Calculated properties

DD-r2SCANH predicts that barium zincate (space group Cmcm) ((010) biaxial strain, ε = +1%) has a calculated bandgap of 4.9 eV. HSE predicts that ordered Mg0.25Cd0.75Te (space group Pmm2) (sheared by +2.4% between the [001] and [010] axes) has a calculated bandgap of 1.9 eV. PET-OMat-S (machine-learned potential) predicts that half-Heusler TaFeSb has a bulk modulus of 171 GPa. rev-vdW-DF2 predicts that GaAl2BP4 (space group R3m) ((0001) biaxial strain, ε = -2.4%) has a calculated minimum direct energy gap of 1.149 eV. r2SCAN+D3(BJ)-ATM gives ordered HgSn0.5Ge0.5P2 (space group I-4) (remark: doubtful: the gap is so narrow that the bands may be inverted) an effective mass of electrons of 0.03 m_0. GGA-PBEsol gives Sc3InAl2N6 (space group P-3m1) an effective mass of electrons of 0.46 m_0. PBEsol+SOC predicts that ScAgZnAl (space group F-43m) (remark: without LO-TO splitting) has an ω_max(Γ) of 241 cm⁻¹. PET-OMAD-S (machine-learned potential) gives ordered In0.375Ga0.625P0.25As0.75 (space group R3m) (remark: without LO-TO splitting) an ω_max(Γ) of 348 cm⁻¹. r²SCAN gives MnRuAl (space group P4/nmm) (using the MnFeAl cell parameters) a calculated bandgap of 0.0 eV. AM05 predicts that TiNbVW (space group F-43m) has a volume per atom of 16 Å^3/atom. HSE predicts that ScNiC2 (space group Amm2) has a volume per atom of 10 Å^3/atom. WC predicts that Ba2PbSrO4 (space group P4/mmm) has a bulk modulus of 87 GPa. HSE06+D3(BJ) predicts that AlZn3GaSe6 (space group R3m) (using the ScZn3GaSe6 cell parameters) has a calculated bandgap of 0.3 eV. GGA-PBEsol predicts that ordered In0.6Ga0.4As0.2Sb0.8 (space group R3m) has a D(E) averaged from about 0.2 eV below to about 0.2 eV above EF of 0.042 states/eV per atom. GGA-PBEsol gives Cs3RbCu2P2 (space group Pm) (remark: without LO-TO splitting) an ω_max(Γ) of 347 cm⁻¹. GGA-PBEsol predicts that Ra3SrTe4 (space group Cmmm) has a volume per atom of 43 Å^3/atom.